{"compound": "trigonal cobalt(III) chloride (CoCl3)", "space_group": "P-31m", "system": "free-standing 2D crystal, N = 2 layers", "method": "HISS", "CBM depth below vacuum [eV]": 4.81}
{"compound": "monoclinic I6Pb5S2", "space_group": "C2/m", "system": "free-standing 2D crystal, N = 3 layers", "method": "vdW-DF-cx", "CBM depth below vacuum [eV]": 4.09}
{"compound": "monoclinic Cd2HgTe3(010)", "space_group": "Cc", "system": "13.8 Å slab", "method": "HISS", "CBM depth below vacuum [eV]": 4.02}
{"compound": "Na2CrO4", "space_group": "I-42m", "system": "(100) surface, 11.0 Å film", "method": "r2SCAN+rVV10", "CBM depth below vacuum [eV]": 3.80}
{"compound": "TiSn2S6", "space_group": "R-3", "system": "sheet, 2 layers", "method": "DFT-LDA", "remark": "doubtful: the cells may differ in a second way, such as a distortion that only some of them made, so their differences needn't come from the stated change", "CBM depth below vacuum [eV]": 6.44}
{"compound": "orthorhombic Bi2O6Se(110)", "space_group": "Ccce", "system": "10.7 Å slab", "method": "DFT-LDA", "CBM depth below vacuum [eV]": 4.29}
{"compound": "monoclinic Al2NP(010)", "space_group": "Cm", "system": "5.2 Å slab", "method": "r2SCAN meta-GGA", "CBM depth below vacuum [eV]": 3.59}
{"compound": "monoclinic Ge2Sc2Se5(010)", "space_group": "Cm", "system": "5.5 Å slab", "method": "r2SCAN meta-GGA", "CBM depth below vacuum [eV]": 3.45}
{"compound": "monoclinic AgHg2InS4(010)", "space_group": "Cm", "system": "8.2 Å slab", "method": "DFT (PBEsol)", "CBM depth below vacuum [eV]": 4.46}
{"compound": "rhombohedral As3Ga5PSb(11-20)", "space_group": "R3m", "system": "6.1 Å slab", "method": "r2SCAN meta-GGA", "CBM depth below vacuum [eV]": 4.74}
{"compound": "rhombohedral As2HfMg(11-20)", "space_group": "R-3m", "system": "7.6 Å slab", "method": "HISS+SOC", "remark": "doubtful: this k-mesh is coarse for a metal", "CBM depth below vacuum [eV]": 3.95}
{"compound": "monoclinic GaS2SbTe(010)", "space_group": "Cc", "system": "9.3 Å slab", "method": "DFT (PBEsol)", "CBM depth below vacuum [eV]": 4.69}
{"compound": "K2Cd3SnP4", "space_group": "Cm", "system": "(010) surface, 8.6 Å film", "method": "HISS", "CBM depth below vacuum [eV]": 3.39}
{"compound": "SrReO3", "space_group": "C2/m", "system": "(110) surface, 15.6 Å film", "method": "HSE06 hybrid DFT", "CBM depth below vacuum [eV]": 2.35}
{"compound": "IO2PbSb", "system": "thin (110)-oriented layer, with a thickness of about 11 Å, orientation given in the ordered crystal's own axes", "method": "HSE06 hybrid DFT", "CBM depth below vacuum [eV]": 3.20}
{"compound": "CoITe", "system": "free-standing 2D crystal", "method": "HSE06 hybrid DFT", "CBM depth below vacuum [eV]": 3.78}
{"compound": "orthorhombic GeHfO8Sn2(010)", "space_group": "Immm", "system": "10.0 Å slab", "method": "r2SCAN meta-GGA", "CBM depth below vacuum [eV]": 5.67}
{"compound": "NaIrS2", "space_group": "P-3m1", "system": "(11-20) surface, 7.3 Å film", "method": "r2SCAN meta-GGA", "CBM depth below vacuum [eV]": 4.09}
{"compound": "HgNO3I", "space_group": "Pnma", "system": "sheet, 2 layers", "method": "rVV10", "CBM depth below vacuum [eV]": 4.49}
{"compound": "tetragonal ordered MgSe0.5Te0.5(110)", "space_group": "P4/mmm", "system": "14.3 Å slab", "method": "HSEsol", "CBM depth below vacuum [eV]": 3.93}
{"compound": "monoclinic wolframite scandium niobate(010)", "system": "5.7 Å slab", "method": "r2SCAN meta-GGA", "CBM depth below vacuum [eV]": 3.73}
{"compound": "hexagonal AgAl2AuO4(11-20)", "space_group": "P-6m2", "system": "4.3 Å slab", "method": "vdW-DF-C09", "CBM depth below vacuum [eV]": 4.10}
{"compound": "trigonal InO3Si(11-20)", "space_group": "P-31m", "system": "9.5 Å slab", "method": "DFT-LDA", "CBM depth below vacuum [eV]": 5.06}
{"compound": "orthorhombic ordered MoS1.5Te0.5", "space_group": "Pmc21", "system": "free-standing 2D crystal, N = 2 layers", "method": "DFT-LDA", "remark": "doubtful", "CBM depth below vacuum [eV]": 5.59}
{"compound": "orthorhombic ordered Sn0.5Ge0.5O2(001)", "space_group": "Pmmm", "system": "9.8 Å slab", "method": "SCAN", "CBM depth below vacuum [eV]": 5.56}
{"compound": "trigonal Al2Br3P3Si2", "space_group": "P31m", "system": "free-standing 2D crystal, N = 3 layers", "method": "HSE06+D3", "remark": "doubtful", "CBM depth below vacuum [eV]": 3.85}
{"compound": "Fr3FeF6", "space_group": "Fm-3m", "system": "(110) surface, 13.5 Å film", "method": "sX-LDA", "CBM depth below vacuum [eV]": 1.77}
{"compound": "ILaPt", "system": "free-standing 2D crystal", "method": "DFT-LDA", "CBM depth below vacuum [eV]": 4.21}
{"compound": "rhombohedral BiCsSTe(11-20)", "space_group": "R3m", "system": "6.5 Å slab", "method": "r2SCAN+D4", "CBM depth below vacuum [eV]": 3.42}
{"compound": "rhombohedral Cd2Mg2S3Te(11-20)", "space_group": "R3m", "system": "4.2 Å slab", "method": "r2SCAN meta-GGA", "CBM depth below vacuum [eV]": 3.33}
{"compound": "rhombohedral bismuth(III) sulfide (Bi2S3)", "space_group": "R-3c", "system": "(0001) face, 12.4 Å slab", "method": "r2SCAN+D4", "CBM depth below vacuum [eV]": 3.39}
{"compound": "In2GaAs3", "space_group": "C2221", "system": "(110) surface, 5.7 Å film", "method": "DFT (PBEsol)", "CBM depth below vacuum [eV]": 3.92}